Calculated properties

HSE06 predicts that a Mg substitutional on Si adjacent to a Si-on-C antisite in 4H-SiC (P6_3mc, no. 186) (4H polytype, charge +3, spin 1/2, on the quasi-cubic site of C and the quasi-cubic site of Si, about Cs symmetry, nucleus: C with 4 Si at 1.91 to 1.93 Å and 1 Mg at 2.52 Å, 1.91 Å from the atom with the most spin, mean of 2 alike) has an isotropic HFCC for ¹³C of 18.0 MHz, a ¹³C anisotropic hyperfine parameter b (A∥ = a + 2b) of 3.45 MHz, a spin-up minus spin-down electron count in the atom's Voronoi cell of 0.034 electrons, a s-orbital spin population in the atom's PAW sphere of 0.003 electrons and a site-projected net spin of p character (PAW sphere) of 0.015 electrons.
HSE06 gives Al on a lattice site adjacent to S on a lattice site in C (Fd-3m, no. 227) (charge 0, spin 1/2, about Cs symmetry, nucleus: C with 4 C at 1.53 to 1.55 Å, 3.02 Å from the atom with the most spin, mean of 2 alike) an isotropic HFCC for ¹³C of 14.3 MHz, a ¹³C anisotropic hyperfine parameter b (A∥ = a + 2b) of 0.67 MHz, a spin-up minus spin-down electron count in the atom's Voronoi cell of 0.005 electrons, a s-orbital spin population in the atom's PAW sphere of 0.002 electrons and a site-projected net spin of p character (PAW sphere) of 0.001 electrons.